Calculated properties

- homogeneous gas reaction in which InF$_3$ and Zn(C$_2$H$_5$)$_2$ swap ligands to yield In(C$_2$H$_5$)F$_2$ and Zn(C$_2$H$_5$)F: r²SCAN-D4//ωB97X-D3(BJ) (remark: not checked against measurements) reaction enthalpy ΔH$_r$ (298 K) -85.7 kJ mol⁻¹
- insertion In(CH$_3$)$_3$(g) + SiCl$_2$(g) → In(SiCl$_2$CH$_3$)(CH$_3$)$_2$(g): ωB97M-V//ωB97X-D3(BJ) reaction enthalpy ΔH$_r$ (298 K) -190.6 kJ mol⁻¹, molar Gibbs energy change on reaction at 100 °C and a pressure of 1 bar -129.7 kJ mol⁻¹, molar Gibbs energy change on reaction at 200 °C and a pressure of 1 bar -112.7 kJ mol⁻¹, molar Gibbs energy change on reaction at 300 °C and a pressure of 1 bar -95.8 kJ mol⁻¹, molar Gibbs energy change on reaction at 400 °C and a pressure of 1 bar -78.9 kJ mol⁻¹
- reaction of BCl$_3$ with SiH$_2$Cl$_2$ to form BCl$_2$SiHCl$_2$ and HCl in the gas phase: PW6B95-D3(BJ)//ωB97X-D3(BJ) (remark: not checked against measurements) reaction enthalpy ΔH$_r$ (298 K) 90.5 kJ mol⁻¹
- gas-phase reaction InCl2(NHiPr) → InHCl2 + HN=CMe2: CCSD(T)//PBE0-D3(BJ) (remark: not checked against measurements) ΔrH(298 K) 85.8 kJ mol⁻¹